{"compound": "InGaSc2Al4O12", "space_group": "P-1", "method": "MACE-MPA-0 (machine-learned potential)", "remark": "doubtful: the cell and its end members may not have kept one structure", "InScAl2O6–GaScAl2O6 mixing energy (P21/c endmembers as reference) [meV atom⁻¹]": 8.871}